{"compound": "NiFe2Ti3(PO4)6", "space_group": "P1", "method": "r2SCAN+U", "formation energy [eV per atom]": -2.6}
{"compound": "Ba6Au3Sn", "space_group": "P21/m", "method": "r²SCAN", "formation energy [eV per atom]": -0.7}
{"compound": "kesterite Ag2ZnSiSe4", "method": "r²SCAN", "distance to the next valence band [eV]": 0.12}
{"compound": "B1 Ga1 O3", "space_group": "Pnma, No. 62", "method": "HSE06", "theoretical band gap [eV]": 5.8}
{"compound": "Mo5 W3", "space_group": "Pmm2, No. 25", "method": "r²SCAN", "elastic constant (C44) [GPa]": 171, "elastic constant (C55) [GPa]": 121, "elastic constant (C66) [GPa]": 123}
{"compound": "ScZr2Ni3Al3", "space_group": "Amm2", "method": "r²SCAN", "bulk modulus [GPa]": 137}
{"compound": "C5 Ti8", "space_group": "R-3m, No. 166", "method": "r²SCAN", "remark": "metallic, and in good metals electrons carry most of the heat", "electronic thermal conductivity by Wiedemann Franz at 300 K [W/(m K)]": 17, "bulk over shear modulus": 1.46, "longitudinal sound speed [km/s]": 8.67, "transverse sound speed [km/s]": 5.19, "mean sound speed [km/s]": 5.74, "Debye temperature [K]": 739, "minimum lattice thermal conductivity [W/(m K)]": 2.0}
{"compound": "P1 Pd2 Si1 Sr1", "space_group": "I4mm, No. 107", "method": "r²SCAN", "mean Bader basin volume (Sr) [Å³]": 16.8, "mean Bader basin volume (Pd) [Å³]": 19.0, "mean Bader basin volume (Si) [Å³]": 14.3, "mean Bader basin volume (P) [Å³]": 20.8}